Within r²SCAN+SOC, a Ga(Si) center (site 1 of 2) in trigonal HfWSi2C4 (P3m1, No. 156) (substituted fraction x = 1/8) is found to have a substitution energy of 1.30 eV. Ce substituting for Zr in AlB2-type ZrB2 (P6/mmm) (1 in 8) was studied in r²SCAN, where its substitution energy equals 2.70 eV. An Ir(Ge) center in trigonal Ge (P-3m1, No. 164) (substituted fraction x = 1/36) was studied in PET-OMat-S+D3(BJ) (machine-learned potential), where its substitution energy equals 1.37 eV. Within optB86b-vdW, a P(O) center in tetragonal Na3WO4Cl (P4/nmm, No. 129) (substituted fraction x = 1/16) (remark: doubtful: it includes the strain energy of another functional's geometry) is found to have a substitution energy of 5.93 eV. An I(Se) center in orthorhombic Hg4SSe2Te (Pmm2, No. 25) (substituted fraction x = 1/8) was studied in PET-OMat-S (machine-learned potential), where its substitution energy equals -0.30 eV. Within PBEsol, Cd substituting for Mn in CsMnF4 (P4/n) (1 in 4) is found to have a substitution energy of 1.34 eV. A Se(P) center in rhombohedral La8SbP3Te4 (R-3m, No. 166) (substituted fraction x = 1/6) was studied in PBEsol, where its substitution energy equals -0.78 eV. Within HSE06, a Ti(Zr) center in monoclinic K2PbZrTe4 (P2/m, No. 10) (substituted fraction x = 1/4) is found to have a substitution energy of 1.20 eV. An Au(Zn) center in hexagonal ZnTe (P6_422, No. 181) (substituted fraction x = 1/12) was studied in HSE06 (remark: doubtful: it includes the strain energy of another functional's geometry), where its substitution energy equals 1.44 eV. Within r²SCAN, In substituting for Ge in AgCuHgGeTe4 (I-4) (1 in 4) is found to have a substitution energy of -0.81 eV. Within PET-OMat-S+D3(BJ) (machine-learned potential), a Pb(Sb) center in cubic Nb3Sb2Te5 (I-43m, No. 217) (substituted fraction x = 1/8) is found to have a substitution energy of 0.63 eV. Within PET-MAD-S 1.6 (machine-learned potential), an As(Si) center (site 2 of 4) in monoclinic TiNi3Si8 (C2/m, No. 12) (substituted fraction x = 1/24) is found to have a substitution energy of 1.02 eV. Within mBEEF, a S(N) center (site 2 of 2) in wurtzite-derived ZnSiN2 (substituted fraction x = 1/16) (remark: doubtful: it includes the strain energy of another functional's geometry) is found to have a substitution energy of 4.07 eV. A Pb(Ge) center (next to 1 S) in monoclinic SnGe3S2Te2 (Pm, No. 6) (substituted fraction x = 1/12) was studied in HSE06 (remark: doubtful: it includes the strain energy of another functional's geometry), where its substitution energy equals -0.65 eV. Within r²SCAN+SOC, a Zn(Al) center (9-fold site) in tetragonal LaIrAl6 (P4/mmm, No. 123) (substituted fraction x = 1/24) is found to have a substitution energy of 0.63 eV. A Na(Ba) center (site 1 of 2) in rhombohedral KBa2TlI6 (R3, No. 146) (substituted fraction x = 1/8) was studied in HSE06, where its substitution energy equals 4.05 eV. Within PBEsol, a Pb(In) center (site 2 of 2) in tetragonal IrIn8O8 (I4/mmm, No. 139) (substituted fraction x = 1/16) (remark: doubtful) is found to have a substitution energy of -0.05 eV. Pb substituting for Nb in Nb3Te4 (P63/m) (1 in 12) was studied in r²SCAN, where its substitution energy equals 2.24 eV. Within optB88-vdW, an As(Sb) center (site 5 of 6) in monoclinic Ga5AlSb6 (Pm, No. 6) (substituted fraction x = 1/12) (remark: doubtful: it includes the strain energy of another functional's geometry) is found to have a substitution energy of -0.20 eV. Ba substituting for Ca (14-fold site) in Ca2PdAu3In2 (P3m1) (1 in 8) was studied in r²SCAN, where its substitution energy equals 0.78 eV. Within PET-OMat-S (machine-learned potential), a Sc(Ti) center (site 2 of 2) in rhombohedral Ti3CrC4 (R-3m, No. 166) (substituted fraction x = 1/12) is found to have a substitution energy of 1.16 eV. Te substituting for Cl (2-fold site) in NbCl3I (C2/m) (1 in 18) was studied in PET-OMat-S+D3(BJ) (machine-learned potential), where its substitution energy equals 2.13 eV. Within r²SCAN, a Cd(In) center in orthorhombic MgSc2In (Cmcm, No. 63) (substituted fraction x = 1/12) is found to have a substitution energy of 0.65 eV. Within r²SCAN+SOC, Ir substituting for Zr in ZrS (P4/nmm) (1 in 16) (remark: doubtful: it includes the strain energy of another functional's geometry) is found to have a substitution energy of 2.01 eV. A K(Mo) center in trigonal MoP (P3m1, No. 156) (substituted fraction x = 1/18) was studied in PBEsol, where its substitution energy equals 5.41 eV. Within r²SCAN, a Nb(Cd) center in tetragonal CdAs2 (I4_122, No. 98) (substituted fraction x = 1/8) is found to have a substitution energy of 1.73 eV. Within HSE06, a Ni(Cu) center (next to 4 Cu and 8 Rh) in tetragonal Rh4Cu5 (I4/mmm, No. 139) (substituted fraction x = 1/15) is found to have a substitution energy of 0.21 eV. A P(O) center (site 4 of 4) in orthorhombic SrVSi2O7 (Cmcm, No. 63) (substituted fraction x = 1/28) was studied in vdW-DF2 (remark: doubtful: it includes the strain energy of another functional's geometry), where its substitution energy equals 6.37 eV. An I(Te) center (4-fold site) in monoclinic Hf3PTe3 (P2_1/m, No. 11) (substituted fraction x = 1/12) was studied in PET-OMat-S (machine-learned potential), where its substitution energy equals 0.30 eV. As substituting for C in Al4CO4 (Cmc21) (1 in 6) was studied in PBEsol, where its substitution energy equals 2.78 eV. A Fe(Co) center in tetragonal VCoPt2 (P4/mmm, No. 123) (substituted fraction x = 1/8) was studied in LDA (remark: doubtful), where its substitution energy equals -0.14 eV. An Ag(Zn) center (site 1 of 3) in orthorhombic MgLa2Pt3Zn4 (C222, No. 21) (substituted fraction x = 1/12) was studied in PET-MAD-S 1.6 (machine-learned potential), where its substitution energy equals 0.67 eV.